First-principles data

Calculations on GeFBr [C2/m] with r²SCAN+rVV10 yield an average distance from the F site to the atoms in its nearest-neighbour shell of 1.870 Å.
With r²SCAN+D3(BJ), we obtain for C3H3FN2O3 [P2_1/m] an average distance from the F site to the atoms in its nearest-neighbour shell of 1.306 Å.
Calculations on C8H2F4O4 [C2/m] with rVV10 yield an average distance from the F site to the atoms in its nearest-neighbour shell of 1.355 Å.
With HSE06+D3, we obtain for C5F3BrOS [P2_1/c] an average distance from the F site to the atoms in its nearest-neighbour shell of 1.329 Å.
Calculations on C5H4F2OS2 [C2/c] with r²SCAN+D3(BJ) yield an average distance from the F site to the atoms in its nearest-neighbour shell of 1.413 Å.
With r²SCAN+D3(BJ), we obtain for C18F12 [C2/c] an average distance from the F site to the atoms in its nearest-neighbour shell of 1.330 Å.
With r²SCAN+D3(BJ), we obtain for C6F4S4 [P2_1/c] an average distance from the F site to the atoms in its nearest-neighbour shell of 1.328 Å.